Simulation summary

Crystal  Case  Method  Remark  Result
non-crystalline Ga₂O₃  O atom (bonded to 3 Ga; 3.83 Å from the defect) at interstitial H (charge -1; as a hydroxyl; nearest metals Ga at 2.4 Å, Ga at 2.4 Å, Ga at 2.5 Å, Ga at 3.0 Å and Ga at 3.2 Å)  DFT (r2SCAN)  such values missed their lab check; a learned potential made the glass; metals trap two of the electrons  nuclear quadrupole coupling constant C_Q of ¹⁷O 6.30 MHz; asymmetry parameter η of the electric field gradient tensor 0.10
a-GaZnO (Ga:Zn = 5:1)  O atom (bonded to 3 Ga; 2.26 Å from the defect) at interstitial H (charge -1; as a hydroxyl; nearest metals Ga at 2.2 Å, Zn at 2.5 Å, Ga at 2.5 Å, Ga at 2.7 Å and Ga at 3.1 Å)  HSE06 on r2SCAN geometries  such values missed their lab check; a learned potential made the glass; metals trap two of the electrons; includes a lasting rearrangement of the glass  nuclear quadrupole coupling constant C_Q of ¹⁷O 5.05 MHz
amorphous In-Ga-Zn oxide (In:Ga:Zn = 1:2:1)  O atom (bonded to 1 In and 2 Ga; 3.05 Å from the defect) at an O vacancy (charge +2; the missing O was bonded to 2 In and 1 Ga; nearest metals Ga at 2.4 Å, In at 2.4 Å, In at 2.4 Å, Zn at 3.0 Å and In at 3.6 Å)  DFT (r2SCAN)  such values missed their lab check; a learned potential made the glass  nuclear quadrupole coupling constant C_Q of ¹⁷O 5.95 MHz; asymmetry parameter η of the electric field gradient tensor 0.64
a-InZnO (In:Zn = 1:2)  O atom (bonded to 4 Zn; 3.47 Å from the defect) at an O vacancy (charge 0; the missing O was bonded to 3 Zn; nearest metals Zn at 1.5 Å, Zn at 1.7 Å, Zn at 1.7 Å, Zn at 2.9 Å and Zn at 3.2 Å)  DFT (r2SCAN)  such values missed their lab check; a learned potential made the glass  nuclear quadrupole coupling constant C_Q of ¹⁷O 2.17 MHz; asymmetry parameter η of the electric field gradient tensor 0.77
a-InZnO (In:Zn = 2:1)  O atom (bonded to 4 In; 2.76 Å from the defect) (the higher in coupling of 2 such) at an O vacancy (charge +2; the missing O was bonded to 4 In; nearest metals In at 2.3 Å, In at 2.4 Å, In at 2.5 Å, In at 2.8 Å and Zn at 3.4 Å)  LAK on r2SCAN geometries  such values missed their lab check; a learned potential made the glass  nuclear quadrupole coupling constant C_Q of ¹⁷O -1.50 MHz
amorphous InGaZnO₄ cooled from the melt at 3 K/ps  O atom (bonded to 1 In and 2 Zn; 3.54 Å from the defect) at an O vacancy holding one H (charge -1; as H on metal; the missing O was bonded to 3 Ga; nearest metals Ga at 1.7 Å, Ga at 2.0 Å, Ga at 2.2 Å, Ga at 3.0 Å and Zn at 3.3 Å)  LAK on r2SCAN geometries  such values missed their lab check; a learned potential made the glass; metals trap two of the electrons, and in HSE06 such forms are almost never as stable as charge +1  nuclear quadrupole coupling constant C_Q of ¹⁷O 3.84 MHz
a-InZnO (In:Zn = 1:5)  O atom (bonded to 4 Zn; 3.48 Å from the defect) at an O vacancy (charge 0; the missing O was bonded to 4 Zn; nearest metals Zn at 1.6 Å, Zn at 1.8 Å, Zn at 1.8 Å, Zn at 2.2 Å and Zn at 2.7 Å)  LAK on r2SCAN geometries  such values missed their lab check; a learned potential made the glass; it may ionize in a larger cell  nuclear quadrupole coupling constant C_Q of ¹⁷O 2.72 MHz
a-InZnO (In:Zn = 1:1)  O atom (bonded to 2 In and 2 Zn; 3.53 Å from the defect) at an O vacancy (charge +2; the missing O was bonded to 1 In and 2 Zn; nearest metals Zn at 2.0 Å, In at 2.1 Å, Zn at 2.4 Å, Zn at 3.4 Å and Zn at 3.4 Å)  HSE06 on r2SCAN geometries  such values missed their lab check; a learned potential made the glass; includes a lasting rearrangement of the glass  nuclear quadrupole coupling constant C_Q of ¹⁷O -3.40 MHz
In-Ga-Zn oxide (amorphous, 2:1:3 metal atomic ratio)  O atom (bonded to 1 In, 2 Ga and 1 Zn at 1.90 to 2.32 Å), defect-free, melt-quenched sample 7  LAK on r2SCAN geometries  such values missed their lab check; a learned potential made the glass  nuclear quadrupole coupling constant C_Q of ¹⁷O -1.51 MHz
a-InZnO (In:Zn = 1:3)  O atom (bonded to 2 In and 2 Zn; 3.45 Å from the defect) at an O vacancy with one H 2.5 Å away (charge -1; as H on metal; the missing O was bonded to 1 In and 3 Zn; the metals nearest to the vacant site are Zn at 1.5 Å, Zn at 1.7 Å, In at 2.1 Å, Zn at 2.1 Å and Zn at 3.1 Å)  HSE06 on r2SCAN geometries  such values missed their lab check; a learned potential made the glass; it may ionize in a larger cell; metals trap two of the electrons, and in HSE06 such forms are almost never as stable as charge +1  nuclear quadrupole coupling constant C_Q of ¹⁷O 1.68 MHz
a-GaZnO (Ga:Zn = 1:2)  O atom (bonded to 2 Ga and 1 Zn; 4.00 Å from the defect) at an O vacancy (charge 0; the missing O was bonded to 2 Ga and 1 Zn; nearest metals Zn at 1.5 Å, Ga at 1.9 Å, Ga at 2.4 Å, Ga at 2.9 Å and Zn at 3.2 Å)  DFT (r2SCAN)  such values missed their lab check; a learned potential made the glass; includes a lasting rearrangement of the glass  nuclear quadrupole coupling constant C_Q of ¹⁷O 5.12 MHz; asymmetry parameter η of the electric field gradient tensor 0.51
a-InZnO (In:Zn = 5:1)  O atom (bonded to 4 In; 3.49 Å from the defect) at an O vacancy with one H 2.3 Å away (charge -1; as H on metal; the missing O was bonded to 1 In and 2 Zn; the metals nearest to the vacant site are Zn at 1.5 Å, Zn at 1.6 Å, In at 1.8 Å, In at 3.0 Å and In at 3.7 Å)  LAK on r2SCAN geometries  such values missed their lab check; a learned potential made the glass; it may ionize in a larger cell; metals trap two of the electrons, and in HSE06 such forms are almost never as stable as charge +1  nuclear quadrupole coupling constant C_Q of ¹⁷O 2.99 MHz
In-Ga-Zn oxide (amorphous, 1:4:1 metal atomic ratio)  O atom (bonded to 2 In and 2 Ga at 1.87 to 2.33 Å), defect-free, melt-quenched sample 5  r2SCAN with semicore states  such values missed their lab check; a learned potential made the glass  nuclear quadrupole coupling constant C_Q of ¹⁷O -2.77 MHz
a-InGaO (In:Ga = 3:1)  O atom (bonded to 3 In; 3.38 Å from the defect) at an O vacancy (charge +2; the missing O was bonded to 3 In; nearest metals In at 2.4 Å, In at 2.6 Å, In at 2.8 Å, In at 2.8 Å and Ga at 2.9 Å)  HSE06 on r2SCAN geometries  such values missed their lab check; a learned potential made the glass  nuclear quadrupole coupling constant C_Q of ¹⁷O 4.99 MHz
amorphous In-Ga oxide (In:Ga = 2:1)  O atom (bonded to 2 In and 1 Ga; 3.71 Å from the defect) at an O vacancy (charge 0; the missing O was bonded to 2 In and 1 Ga; nearest metals In at 1.9 Å, In at 2.1 Å, Ga at 2.2 Å, In at 3.6 Å and In at 3.6 Å)  DFT (r2SCAN)  such values missed their lab check; a learned potential made the glass; it may ionize in a larger cell  nuclear quadrupole coupling constant C_Q of ¹⁷O 4.23 MHz; asymmetry parameter η of the electric field gradient tensor 0.42
a-GaZnO (Ga:Zn = 1:5)  O atom (bonded to 4 Zn; 3.74 Å from the defect) at interstitial H (charge +1; as a hydroxyl; nearest metals Zn at 2.3 Å, Zn at 2.5 Å, Zn at 2.5 Å, Zn at 2.6 Å and Zn at 2.7 Å)  HSE06 on r2SCAN geometries  such values missed their lab check; a learned potential made the glass  nuclear quadrupole coupling constant C_Q of ¹⁷O 1.64 MHz
In-Ga-Zn oxide (amorphous, 3:2:1 metal atomic ratio)  O atom (bonded to 1 In and 2 Ga; 2.70 Å from the defect) at an O vacancy holding two H (charge +2; as one H on metal and a hydroxyl; the missing O was bonded to 2 In and 2 Ga; nearest metals Ga at 1.7 Å, In at 2.3 Å, In at 2.4 Å, Ga at 2.6 Å and In at 3.5 Å)  HSE06 on r2SCAN geometries  such values missed their lab check; a learned potential made the glass  nuclear quadrupole coupling constant C_Q of ¹⁷O 4.39 MHz
a-InGaO (In:Ga = 1:5)  O atom (bonded to 1 In and 2 Ga; 3.88 Å from the defect) at interstitial H (charge +1; as a hydroxyl; nearest metals Ga at 2.4 Å, Ga at 2.5 Å, In at 2.5 Å, Ga at 2.7 Å and Ga at 3.3 Å)  HSE06 on r2SCAN geometries  such values missed their lab check; a learned potential made the glass  nuclear quadrupole coupling constant C_Q of ¹⁷O 4.48 MHz
In-Ga-Zn oxide (amorphous, 1:3:6 metal atomic ratio)  O atom (bonded to 1 Ga and 3 Zn at 1.89 to 2.33 Å), defect-free, melt-quenched sample 7  r2SCAN with semicore states  such values missed their lab check; a learned potential made the glass  nuclear quadrupole coupling constant C_Q of ¹⁷O 2.44 MHz
In-Ga-Zn oxide (amorphous, 3:1:1 metal atomic ratio)  O atom (bonded to 3 In and 1 Zn; to 3 In without the defect; 3.00 Å from the defect) at an O vacancy (charge +2; the missing O was bonded to 3 In and 1 Zn; nearest metals In at 2.5 Å, In at 2.6 Å, Zn at 2.7 Å, In at 2.9 Å and In at 3.4 Å)  HSE06 on r2SCAN geometries  such values missed their lab check; a learned potential made the glass  nuclear quadrupole coupling constant C_Q of ¹⁷O -5.10 MHz
In-Ga-Zn oxide (amorphous, 2:3:1 metal atomic ratio)  O atom (bonded to 1 In and 2 Ga; 3.74 Å from the defect) at an O vacancy holding two H (charge 0; as two H on metals; the missing O was bonded to 2 In and 2 Ga; nearest metals Ga at 2.2 Å, In at 2.3 Å, In at 2.4 Å, Ga at 2.5 Å and In at 3.4 Å)  HSE06 on r2SCAN geometries  such values missed their lab check; a learned potential made the glass  nuclear quadrupole coupling constant C_Q of ¹⁷O 5.92 MHz
a-InGaO (In:Ga = 1:1)  O atom (bonded to 2 In and 1 Ga at 1.84 to 2.12 Å), defect-free, melt-quenched sample 8  r2SCAN with semicore states  such values missed their lab check; a learned potential made the glass  nuclear quadrupole coupling constant C_Q of ¹⁷O 3.75 MHz
a-GaZnO (Ga:Zn = 1:1)  O atom (bonded to 2 Ga and 1 Zn at 1.84 to 2.07 Å), defect-free, melt-quenched sample 4  LAK on r2SCAN geometries  such values missed their lab check; a learned potential made the glass  nuclear quadrupole coupling constant C_Q of ¹⁷O 5.31 MHz
non-crystalline In₂O₃  O atom (of a hydroxyl; neighbours In at 2.16 Å (which has 6 O), In at 2.19 Å (5 O), In at 2.63 Å (6 O); H at 0.978 Å; 0.98 Å from the defect) at two interstitial H from a split H2 (charge 0; as one H on metal and a hydroxyl; the metals nearest to either H are In at 1.9 Å, In at 2.1 Å, In at 2.6 Å, In at 2.6 Å and In at 3.1 Å)  LAK on r2SCAN geometries  such values missed their lab check; a learned potential made the glass; includes a lasting rearrangement of the glass; the sign means little, as η is near 1  nuclear quadrupole coupling constant C_Q of ¹⁷O -5.49 MHz; asymmetry parameter η of the electric field gradient tensor 0.84